compound  symmetry  case  theory  remark  electron affinity χ [eV]
tetragonal Cd5STe4  I-4m2, #119  (1 0 0) face, 6.8 Å film  r2SCAN meta-GGA  -  3.92
rhombohedral CaZrNi2Sb2  R3m, #160  (11-20) face, 8.7 Å film  HSE06 hybrid DFT  -  3.29
tetragonal Pb3SnSe4  P4/mmm, #123  (1 1 0) face, 15.1 Å film  SCAN  -  3.76
monoclinic NaO2Br  P2_1/c, #14  (0 1 0) face, 5.7 Å film  r2SCAN meta-GGA  -  2.44
trigonal RbKZn2P2  P-3m1, #164  (11-20) face, 4.0 Å film  DFT-LDA  -  1.45
orthorhombic K3F2Br  Immm, #71  (1 0 0) face, 10.7 Å film  GGA-PBEsol  -  1.28
Na3Sr3Sb2Bi  P-62m  (10-10) surface, 7.1 Å film  r2SCAN+D4  -  2.49
WSTe  -  neutral vacancy on the W sublattice (12-fold site) in a sheet, 36-atom cell  HISS  -  4.69
VPtSe4  -  substitutional P impurity at the Se site (site 3 of 4) in a sheet, 12.5% P  LDA+U  -  5.05
MgPbSnS3  P3m1  (11-20) surface, 7.9 Å film  GGA-PBEsol  -  3.42
rhombohedral InAl4As4Sb  R3m, #160  (11-20) face, 4.1 Å film  SG4  -  3.61
rhombohedral In3Ga2As4Sb  R3m, #160  (11-20) face, 4.2 Å film  GGA-PBEsol  -  3.74
tetragonal FrLiHgSe2  I-4m2, #119  (1 0 0) face, 8.8 Å film  TASK  -  2.72
orthorhombic VO2  Cmcm, #63  (1 0 0) face, 8.4 Å film  HSE06 hybrid DFT  doubtful  4.97
rhombohedral NaCd4P3  R-3m, #166  (11-20) face, 10.8 Å film  PBEsol+D3(BJ)  -  4.29
monoclinic PbSnS2  P2_1/c, #14  ultrathin sheet, 3 layers  HISS  -  2.92
trigonal YAgSe2  P-3m1, #164  (11-20) face, 4.0 Å film  DFT-LDA  -  4.27
orthorhombic YAsS  Pnma, #62  (0 1 0) face, 7.5 Å film  r2SCAN meta-GGA  -  4.48
orthorhombic KLi2As  Pmmn, #59  (1 0 0) face, 8.9 Å film  MS2  -  2.35
rhombohedral Cd3Hg2STe4  R3m, #160  (11-20) face, 9.0 Å film  GGA-PBEsol  -  4.13
orthorhombic SnGe3  Cmcm, #63  (0 0 1) face, 8.3 Å film, hydrogen-capped  r2SCAN meta-GGA  -  3.49
rhombohedral KPF6  R-3, #148  (11-20) face, 14.6 Å film  PBEsol+D3  -  1.65
tetragonal LaAgF4  P4/mmm, #123  (1 0 1) face, 9.9 Å film  r2SCAN+D3(BJ)  -  2.84
trigonal InAlAsSb  P3m1, #156  (11-20) face, 6.5 Å film  HISS+SOC  -  4.25
tetragonal CdSn4Te5  I4, #79  (1 1 0) face, 7.0 Å film  HSE06 hybrid DFT  -  3.62
tetragonal Na2InGaSe4  I-4, #82  (1 0 0) face, 6.7 Å film  HSE06 hybrid DFT  -  3.79
InPbClI2  -  ultrathin sheet  sX-LDA  -  3.54
cubic Sr2NF  Fd-3m, #227  (0 0 1) face, 7.9 Å film  GGA-PBEsol  -  1.60
rhombohedral KLiTlSb  R3m, #160  (11-20) face, 4.7 Å film  HSE06 hybrid DFT  -  2.62
orthorhombic Rb2TlBr3  Immm, #71  (0 0 1) face, 7.2 Å film  GGA-PBEsol  -  1.30
ScAg2InO4  P-3m1  (11-20) surface, 8.1 Å film  GGA-PBEsol  -  4.09
monoclinic Y2NiF8  C2/m, #12  (1 1 0) face, 11.0 Å film  SOGGA  -  4.15